Computed values

According to r2SCAN, Ir2Mg3RuSn3 (space group P-62m) has a real dielectric function ε_1(633 nm) of -1.9 and an imaginary part of the dielectric function at 633 nm of 13.

At the r2SCAN level, Au2SnY2 (space group P4/mbm) shows a L* value of 82, a CIE 1976 a* coordinate of 1, a b* of 5 and a CIE 1976 a,b chroma of 5.

At the r2SCAN level, Co2Si2Sr (space group Cmcm) shows an occupation n_3d per Co atom of 8.1, a barycentre of the filled part of the Co 3d band referenced to the Fermi energy of -1.66 eV, an occupation n_3p per Si atom of 3.2 and a barycentre of the filled part of the Si 3p band referenced to the Fermi energy of -3.20 eV.

At the r2SCAN level, BiCuYb (space group P63mc) shows a reflectance at 450 nm of 58 %, a reflectance at 550 nm of 47 %, a reflectance at 633 nm of 42 % and a reflectance at 650 nm of 41 %.

At the r2SCAN level, ScFeRh2Sb2 (space group Pmn21) shows a Fe spin moment magnitude (with SOC) of 3.24 μ_B and a net spin moment with SOC of 3.05 μB per formula unit.

At the r2SCAN+rVV10 level, C19H14N4OS (space group P-1) shows an average QTAIM charge of C of 0.21 e, an average QTAIM charge of H of 0.08 e, an average QTAIM charge of O of -1.18 e, an average QTAIM charge of N of -1.02 e and an average QTAIM charge of S of 0.19 e.

According to r2SCAN, LaRh5Si2 (space group Immm) has an E_form of -0.8 eV atom⁻¹.

At the r2SCAN+rVV10 level, HMgSe (space group C2/m) shows a hole density-of-states effective mass of 6.6 m_e, a N_v at 300 K of 4.2e+20 cm⁻³ and an energy separation between the two highest valence bands of 0.28 eV.

At the r2SCAN level, La2Rh4Sb3Zr (space group P-4m2) shows a magnitude of e²qQ/h at the Zr site of 34.3 MHz and a Zr NQR frequency ν_NQR (highest line) of 10.3 MHz.

According to r2SCAN+rVV10, CsMo3Te3 (space group P63/m) has a real dielectric function ε_1(633 nm) of 13 and an imaginary part of the dielectric function at 633 nm of 6.5.

At the r2SCAN level, Al2Ge2Yb (space group P-3m1) shows an electric field gradient (EFG) V_zz at aluminum nuclei of 0.00 ×10²¹ V/m² and an electric field gradient (EFG) V_zz at germanium nuclei of -0.02 ×10²¹ V/m².

At the r2SCAN level, BrFOSn2 (space group Cmme) shows an energy separation between the two highest valence bands of 0.00 eV.

At the r2SCAN+U level, CsNiO2 (space group C2/m) shows a volume of 22 A^3/atom.

At the r2SCAN level, FeLa2 (space group C2/m) shows a volume of 30 A^3/atom.

According to r2SCAN, BaBiKO4 (space group I4mm) has a minimum Bi–O interatomic distance of 2.02 Å, a minimum Ba–O interatomic distance of 2.56 Å and a minimum K–O interatomic distance of 2.67 Å.

According to r2SCAN, FePdPt2 (space group R3m) has a ħω_p (intraband, unscreened) of 6.51 eV, a lowest principal unscreened plasma frequency of 4.03 eV, a localized surface plasmon resonance quality factor −ε_1/ε_2 at 633 nm of 0.53, a solar absorptance α_s (opaque) of 29 %, a visible light transmission (VLT) through a 10 nm film of 20 % and a hyperbolic window width of 0.00 eV.